Simulation summary

CrVO4-type InPO4 (Cmcm) by the study of doping limits (r2SCAN+rVV10, against HSE06's band edges) → p-type doping limit above the valence-band top 0.66 eV, n-type doping limit below the conduction-band bottom -0.56 eV